DFT (LDA) gives a neutral Pt interstitial in Pt5Se8Te2 (space group P-3m1) (45-atom cell) a mean density of states in a window of roughly ±0.4 eV centred on E<sub>F</sub> of 0.346 states/eV per atom.
r²SCAN+SOC gives the (110) surface of La<sub>4</sub>GeP<sub>2</sub> (space group Cmcm) (slab thickness = 8.1 Å) a mean density of states in a window of roughly ±0.2 eV centred on E<sub>F</sub> of 0.792 states/eV per atom.
DFT (LDA) predicts that Mg-site In (In<sub>Mg</sub>) in Mg<sub>2</sub>LaPt (space group Cmcm) (1-in-12 replacement) has a mean density of states in a window of roughly ±0.4 eV centred on E<sub>F</sub> of 0.572 states/eV per atom.
hybrid DFT (HSE06) gives the (001) surface of Ti4In2C (space group I41/amd) (6.4 Å film) a work function Φ of 3.8 eV.
r²SCAN+rVV10 predicts that a neutral Zn vacancy (V<sub>Zn</sub>) in Zn<sub>2</sub>PBr (space group I-42d) (pure-element reservoirs, 32-atom supercell) has a formation enthalpy of 1.6 eV.
DFT-PBEsol predicts that the (100) surface of In<sub>4</sub>GaP<sub>2</sub>As<sub>3</sub> (space group C2) (slab thickness = 4.7 Å) has a surface energy γ of 0.9 J m⁻².
DFT (r2SCAN) predicts that Ba-site La (La<sub>Ba</sub>) (6-fold site) in Ba<sub>4</sub>HfO<sub>6</sub> (space group R-3c) (1-in-16 replacement) has a lattice parameter along the a axis of 10.44 Å, a lattice parameter c of 12.77 Å, an average nearest-neighbor distance at the 6-coordinate dopant site of 2.444 Å and a relative change in volume per atom of -0.039 %.
DFT (r2SCAN) gives the (11-20) surface of IrRhNi<sub>2</sub>Al<sub>4</sub> (space group R-3m) (slab thickness = 8.3 Å) a mean density of states in a window of roughly ±0.2 eV centred on E<sub>F</sub> of 0.373 states/eV per atom.
DFT (LDA) gives the (100) surface of YAgS2 (space group P2/m) (19.4 Å film) an IP of 5.3 eV.
HISS predicts that Si-site Ga (Ga<sub>Si</sub>) in LaMn<sub>2</sub>BSi<sub>2</sub> (space group P4/mmm) (1-in-8 replacement) has a mean density of states in a window of roughly ±0.4 eV centred on E<sub>F</sub> of 0.155 states/eV per atom, a spin polarisation of the electronic states near the Fermi level of 29.65 %, a total magnetic moment per cell of 8.458 μ_B and a largest on-site spin moment of 1.518 μ_B.
r²SCAN+D3(BJ) gives Zr substituting for Ta in Ta2CSb2 (space group R-3m) (1 in 14) a lattice parameter along the a axis of 3.233 Å, a lattice parameter c of 32.30 Å, an average nearest-neighbor distance at the 3-coordinate dopant site of 2.299 Å and a relative change in volume per atom of 0.509 %.
DFT (r2SCAN) predicts that the (11-20) surface of Zn<sub>4</sub>SSe<sub>3</sub> (space group P3m1) (slab thickness = 9.8 Å) has an IP of 6.1 eV.
DFT (r2SCAN) predicts that Hf<sub>2</sub>Nb<sub>2</sub>TiC<sub>5</sub> (space group R3m) has a mean density of states in a window of roughly ±0.4 eV centred on E<sub>F</sub> of 0.272 states/eV per atom.
hybrid DFT (HSE06) predicts that the (10-10) surface of SrCa<sub>2</sub>O<sub>3</sub> (space group P-3m1) (slab thickness = 9.0 Å) has a calculated VBM–CBM gap of 1.3 eV.
DFT-PBEsol gives Mg<sub>2</sub>MnCoNi<sub>4</sub>N<sub>2</sub> (space group I4/mmm) (remark: not the ground state; doubtful: two programs disagree under PBEsol) a Hill-averaged Young's modulus of 207.2 GPa, a largest on-site spin moment of 2.417 μ_B, a Poisson's ratio (Voigt–Reuss–Hill average) of 0.304 and a polycrystalline longitudinal sound velocity of 6.573 km s⁻¹.
PET-OMat-S (machine-learned potential) gives Cu4Al3 (space group R3m) a cell volume per atom of 13 A^3/atom.